DFT results

| Crystal | Symmetry | Case | Functional | Remark | Result |
|---|---|---|---|---|---|
| GaN₅Sc₂Y₂ | R3̄m | on the lattice of Sc2In2GaN5 | GW (G0W0 from HSE06) | - | theoretical Eg^dir 1.904 eV |
| Bi₂Ge₂Se₅ | - | nanosheet, +0.5% biaxial strain in its plane | GW (G0W0 from PBEsol) | - | theoretical band-gap energy 0.85 eV |
| Co₂IrRu₃W₂ | Pmm2 | - | OFR2 | doubtful: it includes the strain energy of another functional's geometry | enthalpy of formation -0.07 eV/atom |
| AlMg₆Zn | Amm2 | - | r2SCAN | - | enthalpy of formation 0.00 eV/atom |